At the PET-MAD-S 1.6 (machine-learned potential) level, In2B3P4Sb (Cm) shows a bulk modulus B0 of 98 GPa.
At the MACE-MPA-0 (machine-learned potential) level, VAu2 (P6/mmm) (remark: not the ground state) shows a bulk modulus B0 of 124 GPa.
According to PET-OMat-S (machine-learned potential), Hf5Ni4Ge (P4/mmm) has a bulk modulus B0 of 135 GPa.
According to EAM (force field), CoPd3Ni3 (R3m) has a bulk modulus B0 of 157 GPa.
At the r²SCAN level, CaCo2Si2 (I4/mmm) shows a bulk modulus B0 of 120 GPa.
According to r²SCAN, TiRu2Ga (Fm-3m) (keeping the TiCo2Ga lattice) has a bulk modulus B0 of 412 GPa.
According to BEEF-vdW, TaNbN (P4/nmm) has a bulk modulus B0 of 252 GPa.
At the GGA-PBEsol level, TaFe2B (Cmcm) shows a bulk modulus B0 of 268 GPa.
At the EAM (force field) level, CoPt2Ni5 (Cmmm) shows a bulk modulus B0 of 206 GPa.
At the GGA-PBEsol level, SrLiP (P63/mmc) (keeping the SrLiAs lattice) shows a bulk modulus B0 of 35 GPa.
According to MACE-MPA-0+D3(BJ) (machine-learned potential), Ca2CrVO6 (C2/m) has a bulk modulus B0 of 162 GPa.
At the PET-OMat-S (machine-learned potential) level, CaAl2Te4 (I422) shows a bulk modulus B0 of 25 GPa.
At the EAM (force field) level, FeCoNi3 (Cmcm) shows a bulk modulus B0 of 164 GPa.
According to HSE, Ba2Mo2PO5 (P4/mmm) has a bulk modulus B0 of 174 GPa.
At the GGA-PBEsol level, ScAuSn (P63/mmc) shows a bulk modulus B0 of 96 GPa.
According to SevenNet-0+D3(BJ) (machine-learned potential), Cs2MgMnAg2S4 (C222) has a bulk modulus B0 of 22 GPa.
According to GGA-PBEsol, La2PdZnO6 (R-3) has a bulk modulus B0 of 168 GPa.
According to MACE-MPA-0 (machine-learned potential), C15 KBi2 has a bulk modulus B0 of 26 GPa.
According to GGA-PBEsol, ZrPdGa (P63/mmc) has a bulk modulus B0 of 146 GPa.
At the MACE-MPA-0 (machine-learned potential) level, Fe3Pd (Immm) shows a bulk modulus B0 of 166 GPa.
At the GGA-PBEsol level, Sc4MoIr3 (I4/mmm) shows a bulk modulus B0 of 161 GPa.
At the r²SCAN level, B2 ScRu shows a bulk modulus B0 of 152 GPa.
According to r²SCAN, CoIr2In3 (P-3m1) (remark: doubtful) has a bulk modulus B0 of 165 GPa.
According to GGA-PBEsol, AgS (C2/c) has a bulk modulus B0 of 49 GPa.